Task: estimate the PET-OMAD-S (machine-learned potential) result for ZnGeTe₂ [P4/mmm].
Answer: K0 58 GPa

Task: estimate the SevenNet-0 (machine-learned potential) result for TiNiCu₄Al₂ [Pmmm] (remark: doubtful: it relaxed to a cell whose proportions differ from the given one's by over 8%).
Answer: K0 135 GPa